When a (110)-oriented surface of InTl<sub>4</sub>Br<sub>5</sub> in I4/m (t<sub>film</sub> = 22.0 Å) is calculated with SCAN+rVV10 (remark: doubtful: it includes the strain energy of another functional's geometry), the surface energy is 0.2 J/m².